Computed values

According to transition-state theory on optB88-vdW//r²SCAN+rVV10, the reaction Ru(C5H5)* + H2 → RuH(C5H5)* + H* (with that H on an atom that held the fragment) on amorphous Ta2O5 at an OH density of 4.7 nm⁻², with the O-Ru(C5H5)* product of RuCp2 + O-H* → O-Ru(C5H5)* + CpH (1.27 nm² surface unit cell, gas-phase pressure of 10 Pa) (remark: not checked against measurements; a bond of the adsorbed molecule is much longer than in the gas; one patch of a glass that a learned potential made; the adsorbed and transition states count from slightly different forms of the surface; the product can fall back, so it assumes a further step that takes 1 s; the slab has a lower form) has a log10(r_net / s⁻¹) per site at 150 °C, competing reactions neglected of -12.9, a log10(r_net / s⁻¹) per site at 250 °C, competing reactions neglected of -12.5, a log10(r_net / s⁻¹) per site at 350 °C, competing reactions neglected of -12.1 and a log10(r_net / s⁻¹) per site at 450 °C, competing reactions neglected of -11.9.

At the transition-state theory on rev-vdW-DF2//r²SCAN+rVV10 level, the reaction [C7H5O2]* + HfCl4 → Cl* + [C7H5O2]HfCl3* at a full inhibitor layer of benzoic acid (bound by PhCOOH + OH* → C7H5O2* + H2O; 5.0 per nm²) on amorphous HfO2 with 6.7 OH per nm² (1.19 nm² cell, gas at 10 Pa) (remark: not checked against measurements; from a constrained structure, not a true saddle; one patch of a glass that a learned potential made; the final products' energy is unknown; with estimated vibrations) shows a log10(r_net / s⁻¹) per site at 150 °C, competing reactions neglected of -41.9, a log10(r_net / s⁻¹) per site at 250 °C, competing reactions neglected of -34.1 and a log10(r_net / s⁻¹) per site at 350 °C, competing reactions neglected of -28.8.

According to transition-state theory on rev-vdW-DF2//r²SCAN+rVV10, the reaction [CH3O]* + Mo(cht)(CO)3 → [CH3O]Mo(cht)(CO)2* + CO (Mo(cht)(CO)3 = tricarbonyl(cycloheptatriene)molybdenum) at a full inhibitor layer of trimethoxy(propyl)silane (bound by Si(nPr)(OMe)3 → SiC5H13O2* + CH3O*; 1.7 per nm²), less one molecule per cell, on clean (100) surface of TiN (1.78 nm² surface unit cell, gas-phase pressure of 10 Pa) (remark: not checked against measurements; a spectator ligand has slipped on or left its metal; an unconfirmed saddle; the separated products may be too high; with estimated vibrations) has a log10(r_net / s⁻¹) per site at 150 °C, competing reactions neglected of -6.4, a log10(r_net / s⁻¹) per site at 250 °C, competing reactions neglected of -4.3 and a log10(r_net / s⁻¹) per site at 350 °C, competing reactions neglected of -3.5.

According to transition-state theory on optB88-vdW//r²SCAN+rVV10, the reaction MoO2Cl2 → MoO2Cl* + Cl* at a full inhibitor layer of (dimethylamino)trimethylsilane (bound by SiMe3(NMe2) → SiC4H12N* + CH3*; 1.1 per nm²) on bare WC(0001) with an outermost W layer (0.88 nm² surface unit cell, gas-phase pressure of 10 Pa) (remark: not checked against measurements; an upper limit; with estimated vibrations) has a log10(r_net / s⁻¹) per site at 250 °C, competing reactions neglected of 4.2, a log10(r_net / s⁻¹) per site at 400 °C, competing reactions neglected of 4.2 and a log10(r_net / s⁻¹) per site at 550 °C, competing reactions neglected of 4.1.

According to transition-state theory on rev-vdW-DF2//r²SCAN+rVV10, the reaction MoOCl4 → MoOCl3* + Cl* at a full inhibitor layer of aniline (bound by aniline → C6H6N* + ½ H2; 2.7 per nm²) on pristine W(110) (1.48 nm² surface unit cell, gas-phase pressure of 10 Pa) (remark: not checked against measurements; with estimated vibrations) has a log10(r_net / s⁻¹) per site at 250 °C, competing reactions neglected of -12.5, a log10(r_net / s⁻¹) per site at 400 °C, competing reactions neglected of -6.8 and a log10(r_net / s⁻¹) per site at 550 °C, competing reactions neglected of -3.1.

According to transition-state theory on r²SCAN+rVV10, the reaction HfCp(OMe)3 → Hf(C5H5)(OMe)2* + OMe* (HfCp(OMe)3 = (cyclopentadienyl)trimethoxohafnium) on bare TiSi2(001) in the C54 phase (1.57 nm² surface unit cell, gas-phase pressure of 10 Pa) (remark: this method missed its lab check on sticking probabilities; other bonds change too; the product can fall back, so it assumes a further step that takes 1 s; the slab has a lower form) has a log10(r_net / s⁻¹) per site at 150 °C, competing reactions neglected of -0.5, a log10(r_net / s⁻¹) per site at 250 °C, competing reactions neglected of -0.2, a log10(r_net / s⁻¹) per site at 350 °C, competing reactions neglected of -0.1 and a log10(r_net / s⁻¹) per site at 450 °C, competing reactions neglected of 0.1.

According to transition-state theory on r²SCAN+rVV10, the reaction Ru(tmm)(CO)3 → Ru(tmm)(CO)2* + CO* (Ru(tmm)(CO)3 = tricarbonyl(trimethylenemethane)ruthenium) at a full inhibitor layer of (dimethylamino)dimethyl(octyl)silane (bound by SiMe2(nOct)(NMe2) → SiC12H28N* + ½ H2; 1.3 per nm²) on bare Cu(111) (1.48 nm² cell, gas at 10 Pa) (remark: not checked against measurements; from a constrained structure, not a true saddle; the inhibitors move aside, over an unknown barrier; the product can fall back, so it assumes a further step that takes 1 s; the top may be a constrained point on the way into the layer; with estimated vibrations) has a log10(r_net / s⁻¹) per site at 150 °C, competing reactions neglected of -7.0, a log10(r_net / s⁻¹) per site at 250 °C, competing reactions neglected of -6.1 and a log10(r_net / s⁻¹) per site at 350 °C, competing reactions neglected of -6.7.

At the transition-state theory on rev-vdW-DF2//r²SCAN+rVV10 level, the reaction [C4H9S]* + MoO2Cl2 → Cl* + [C4H9S]MoO2Cl at a full inhibitor layer of butanethiol (bound by BuSH + OH* → C4H9S* + H2O; 5.8 per nm²), less one molecule per cell, on hexagonal La2O3(0001) surface with a hydroxyl density of 10.0 OH/nm² (1.20 nm² surface unit cell, gas-phase pressure of 10 Pa) (remark: not checked against measurements; from a constrained structure, not a true saddle; other bonds change too; the products lie above the transition state; the slab has a lower form; the surface has many forms, and lower ones may exist; with estimated vibrations) shows a log10(r_net / s⁻¹) per site at 250 °C, competing reactions neglected of 0.3, a log10(r_net / s⁻¹) per site at 400 °C, competing reactions neglected of -0.1 and a log10(r_net / s⁻¹) per site at 550 °C, competing reactions neglected of -0.3.

At the transition-state theory on rev-vdW-DF2//r²SCAN+rVV10 level, the reaction Ru(tmm)(CO)3 → Ru(tmm)(CO)2* + CO* (Ru(tmm)(CO)3 = tricarbonyl(trimethylenemethane)ruthenium) at a full inhibitor layer of butylphosphonic acid (bound by BuPO3H2 → PC4H10O3* + ½ H2; 5.4 per nm²) on bare Co(0001) (1.47 nm² cell, gas at 10 Pa) (remark: not checked against measurements; a surface atom is drawn up, over an unknown barrier; from a constrained structure, not a true saddle; the final products' energy is unknown; with estimated vibrations) shows a log10(r_net / s⁻¹) per site at 150 °C, competing reactions neglected of -51.8, a log10(r_net / s⁻¹) per site at 250 °C, competing reactions neglected of -42.1 and a log10(r_net / s⁻¹) per site at 350 °C, competing reactions neglected of -35.5.

According to transition-state theory on rev-vdW-DF2//r²SCAN+rVV10, the reaction N-H* + RuCp2 → N-Ru(C5H5)* + CpH (RuCp2 = bis(cyclopentadienyl)ruthenium) on α-cristobalite SiO2(101) with 4.9 NH2 per nm² (1.63 nm² cell, gas at 10 Pa) (remark: this method missed its lab check on sticking probabilities; a higher saddle may lie on the way; the slab has a lower form; the surface is metastable, as it has a lower form) has a log10(r_net / s⁻¹) per site at 150 °C, competing reactions neglected of -21.2, a log10(r_net / s⁻¹) per site at 250 °C, competing reactions neglected of -16.7, a log10(r_net / s⁻¹) per site at 350 °C, competing reactions neglected of -13.9 and a log10(r_net / s⁻¹) per site at 450 °C, competing reactions neglected of -12.0.

At the transition-state theory on rev-vdW-DF2//r²SCAN+rVV10 level, the reaction Hf(NMe2)4 → C8H23HfN4* + H* (by C-H scission; Hf(NMe2)4 = tetrakis(dimethylamido)hafnium) at a full inhibitor layer of aniline (bound by aniline → aniline*; 1.3 per nm²), less one molecule per cell, on pristine Ir(111) (1.59 nm² surface unit cell, gas-phase pressure of 10 Pa) (remark: not checked against measurements; assumes that the H is carried off; with estimated vibrations) shows a log10(r_net / s⁻¹) per site at 150 °C, competing reactions neglected of 4.1, a log10(r_net / s⁻¹) per site at 250 °C, competing reactions neglected of 4.1 and a log10(r_net / s⁻¹) per site at 350 °C, competing reactions neglected of 4.0.

According to transition-state theory on optB88-vdW//r²SCAN+rVV10, the reaction CoCp2 → C10H9Co* + H* (by C-H scission; CoCp2 = bis(cyclopentadienyl)cobalt) at a full inhibitor layer of acetylacetone (enol) (bound by Hacac → C5H7O2* + ½ H2; 2.5 per nm²) on pristine Ru(0001) (1.57 nm² surface unit cell, gas-phase pressure of 10 Pa) (remark: not checked against measurements; an unconfirmed saddle; assumes that the H is carried off; the inhibitors move aside, over an unknown barrier; with estimated vibrations) has a log10(r_net / s⁻¹) per site at 150 °C, competing reactions neglected of 0.6, a log10(r_net / s⁻¹) per site at 250 °C, competing reactions neglected of 0.5 and a log10(r_net / s⁻¹) per site at 350 °C, competing reactions neglected of 0.3.